Task: estimate the rev-vdW-DF2 result for NH* on Ru(10-11) (slab area 0.93 × 10⁻¹⁴ cm² per cell).
Answer: work function at a coverage of 9.7 per nm² 2.78 eV, average Bader charge per adsorbate at a coverage of 9.7 nm⁻² -0.66 e, work function at a coverage of 10.8 per nm² 2.57 eV, average Bader charge per adsorbate at a coverage of 10.8 nm⁻² -0.66 e, work function at a coverage of 11.9 per nm² 2.81 eV and average Bader charge per adsorbate at a coverage of 11.9 nm⁻² -0.64 e

Q: What does LAK with a full core hole on r2SCAN geometries give for an O atom (neighbours Ga at 1.93 Å (which has 4 O), Ga at 1.96 Å (3 O), Ga at 2.01 Å (4 O), In at 2.41 Å (5 O); 2.36 Å from the defect) at an O vacancy (charge 0; the missing O was bonded to 3 Ga; nearest metals Ga at 1.4 Å, Ga at 1.7 Å, Ga at 2.1 Å, Ga at 3.5 Å and Ga at 3.5 Å) in amorphous indium gallium zinc oxide with an atomic ratio of In:Ga:Zn = 1:3:2 (convolved with a 1 eV broadening function, energies calibrated on the observed peak of ZnO) (remark: not checked against measurements; a learned potential made the glass)?
A: The absolute height of the 1st of 3 peaks in the oxygen K-edge absorption spectrum is 1.30 Mb, the maximum cross-section σ$_{max}$ of O K-edge absorption peak 2 of 3 is 0.97 Mb and the oxygen K-edge X-ray absorption cross section at peak 3 of 3 is 0.77 Mb.

Task: estimate the r2SCAN+rVV10 result for an N atom (bonded to 2 C and Ta; one of 3 alike) of intact adsorbed Ta(NMe2)5 on bare a-InGaZnO$_4$ (0.86 nm⁻² coverage) (remark: one small patch, and a learned potential made the glass; partly dissociated, with a bond stretched by over 18%; at best metastable, as a reacted form is lower; a bond of the surface opens).
Answer: min. N-C bond distance 1.45 angstrom, longest N-C bond distance 1.46 angstrom, N–Ta bond length 2.03 angstrom and height h above the top non-H atom of the adsorbate-free slab 1.9 angstrom

Task: estimate the harmonic transition-state theory on optB88-vdW//rev-vdW-DF2 result for SiOC(CH$_3$)(CHC(CH$_3$)(O))_ad → acac_ad + Si_ad on nickel (111) (acac: acetylacetonate) (remark: the same calculation in rev-vdW-DF2 missed its lab check on barriers).
Answer: 200 °C forward rate constant, log10(k/s⁻¹) 6.4, 300 °C forward rate constant, log10(k/s⁻¹) 7.6, 400 °C forward rate constant, log10(k/s⁻¹) 8.4 and base-10 logarithm of the per-site reverse rate constant in s⁻¹ at 300 °C and unit coverages 10.4

Q: What does RPBE give for a Cr-for-Ta substitution in cubic TaC (remark: not checked against measurements)?
A: The elastic dipole P, with P$_{ij}$ = P δ$_{ij}$ (positive for expansion of the host) is -5.9 eV.

Q: What does r2SCAN give for an In atom (bonded to 6 O; 3.17 Å from the defect) at interstitial H (charge +1; as a hydroxyl; nearest metals Zn at 2.3 Å, In at 2.6 Å, Ga at 2.7 Å, In at 2.7 Å and In at 2.9 Å) in amorphous indium gallium zinc oxide with an atomic ratio of In:Ga:Zn = 4:1:1 (remark: such values missed their lab check, which had only other elements; a learned potential made the glass; includes a lasting rearrangement of the glass)?
A: The ¹¹⁵In quadrupole coupling C_Q (eQV_zz/h) is -154 MHz and the asymmetry parameter of the nuclear quadrupole interaction is 0.82.

Q: What does rev-vdW-DF2 give for Mo((CH3)3CN)2(N(CH3)2)2 adsorbed on Mo(110) precovered with 1.7 N(CH3)2 per nm² (slab area 1.75 × 10⁻¹⁴ cm² per cell)?
A: The sum of net atomic Bader charges over the adsorbate is -1.43 e, the change in work function due to adsorption is -0.62 eV and the largest harmonic frequency of the adsorbed species is 3066 cm-1.

Task: estimate the HISS result for a +2 charged peroxide defect (self-trapped holes) in amorphous indium gallium zinc oxide (In:Ga:Zn = 2:3:1) (on atoms within a few Å of an O site at the top of the valence band, originally bonded to Ga at 1.79 Å, In at 2.06 Å) (remark: a learned potential made the glass; not checked against measurements, and a related check on crystals missed; a single hole may be bound too weakly; one site in one model; includes a lasting rearrangement of the glass).
Answer: effective Hubbard correlation energy U of the defect -1.06 eV

Task: estimate the ωB97M-V//PBE0-D3(BJ) result for the gas-phase reaction Co(CO)2(NO)(NCMe) → Co(CO)2(NO) + MeCN (NCMe: acetonitrile) (remark: this method missed its lab check; spin-contaminated).
Answer: bond-breaking enthalpy at 298 K 82.9 kJ mol⁻¹, ΔG (298 K, 1 bar) 39 kJ mol⁻¹, ΔG (500 K, 1 bar) 7 kJ mol⁻¹ and ΔG (700 K, 1 bar) -24 kJ mol⁻¹

Task: estimate the PBE0-D3(BJ) result for gaseous RhF5.
Answer: shortest Rh-F distance from centre to ligand 1.793 angstrom, longest Rh–F distance, centre to ligand 1.846 angstrom, IAO charge on the central Rh 2.06 e and q$_{Bader}$ of the central Rh 2.27 e

Q: What does r2SCAN+rVV10 give for the reaction Si-O + NH3 → Si-NH2 + H-O of one molecule with one Si-O bond in normal-density amorphous SiO$_2$ generated by bond switching (one 1.61 Å bond taken as typical, in a 146° Si–O–Si linkage with 4 O on the attacked Si and 2 Si on the leaving-group O, on reaching the transition state) (remark: the glass is a bond-switching model)?
A: The QTAIM charge of the attacked Si center is 3.22 e, the partial charge (Bader) on the leaving O is -1.50 e, the Bader charge on the N atom of the molecule is -1.54 e and the Bader charge of the transferred hydrogen is 0.60 e.

Task: estimate the ωB97M-V/SMD//B3LYP-D4 with no outer waters result for [Hf(C$_6$H$_4$O$_2$)(OH)$_2$(H$_2$O)$_2$]⁰(aq) (distorted octahedral, singlet, ligand bound by 2 phenolic O; ligand, in any protonation state: catecholate).
Answer: lowest Wiberg bond order from Hf to the ligand's phenolic O 0.57, highest Wiberg bond order from Hf to the ligand's phenolic O 0.65, lowest Hf–OH Wiberg bond index 0.85, max Wiberg BO for Hf–hydroxo bonds 0.86, smallest Wiberg bond order among the Hf–OH2 bonds 0.31 and largest Hf–O(water) Wiberg bond index 0.34